Within TM, monoclinic HfTaSi2O7 [C2] (remark: doubtful: it includes the strain energy of another functional's geometry) is found to have a formation enthalpy of -2.64 eV per atom.

Within MS-B86bl, rhombohedral LuAuSTe [R-3m] (remark: doubtful: it includes the strain energy of another functional's geometry) is found to have a formation enthalpy of -1.01 eV per atom.

Y3ScC2Se2 [P3m1] was studied in LDA (remark: doubtful: it includes the strain energy of another functional's geometry), where its formation enthalpy equals -1.21 eV per atom.

tetragonal RbNaH2Cl4 [I422] was studied in r²SCAN, where its formation enthalpy equals -1.34 eV per atom.

AlGa3S2Se4 [Cm] was studied in r²SCAN, where its formation enthalpy equals -0.80 eV per atom.

Within PET-OMat-S (machine-learned potential), ZrTiV4 [F-43m] is found to have a formation enthalpy of 0.06 eV per atom.

Within r²SCAN, tetragonal YRhAl5 [P4/mmm] is found to have a formation enthalpy of -0.67 eV per atom.

Within AM05, cubic La3Sn [Pm-3m] is found to have a formation enthalpy of -0.51 eV per atom.

trigonal MoTa2V3C3 [P3m1] was studied in PET-OMat-S (machine-learned potential), where its formation enthalpy equals -0.47 eV per atom.

HfMoTi2N4 [Pmm2] was studied in r²SCAN, where its formation enthalpy equals -1.48 eV per atom.

hexagonal Sc3Zn4Si2 [P-62m] was studied in HSE06, where its formation enthalpy equals -0.60 eV per atom.

Ag3Co [I4/mmm] was studied in r²SCAN (remark: not the ground state), where its formation enthalpy equals 0.26 eV per atom.

Within SCAN, trigonal MgAg2Te2 [P-3m1] (remark: doubtful: it includes the strain energy of another functional's geometry) is found to have a formation enthalpy of -0.39 eV per atom.

Within LDA, tetragonal Hf2SnAs3 [P-4m2] (remark: doubtful: it includes the strain energy of another functional's geometry) is found to have a formation enthalpy of -0.65 eV per atom.

orthorhombic ZrSi2C3 [Pmm2] was studied in MS-B86bl, where its formation enthalpy equals -0.03 eV per atom.

monoclinic GaAlP2 [P2/m] was studied in PBEsol+D4, where its formation enthalpy equals -0.25 eV per atom.

Within r2SCAN+SOC, tetragonal BaScZn [P4/mmm] is found to have a formation enthalpy of 0.03 eV per atom.

Within LDA, hexagonal Cu6InGa [P-6m2] (remark: doubtful: it includes the strain energy of another functional's geometry) is found to have a formation enthalpy of -0.02 eV per atom.

tetragonal KAcSn2Se4 [I4/mmm] was studied in PBEsol, where its formation enthalpy equals -1.06 eV per atom.

Within HSE06, tetragonal LiSbTe2 [P4mm] is found to have a formation enthalpy of -0.48 eV per atom.

Within PBEsol, triclinic BiSb5WO12 [P1] is found to have a formation enthalpy of -1.50 eV per atom.

Within r²SCAN, orthorhombic HfZr2ScGa4Sb4 [Imm2] is found to have a formation enthalpy of -0.48 eV per atom.

Within PET-OMat-S (machine-learned potential), Ni3PtAl4 [Pmmm] is found to have a formation enthalpy of -0.71 eV per atom.

monoclinic RbCsK3F5 [Cm] was studied in HSE06, where its formation enthalpy equals -2.74 eV per atom.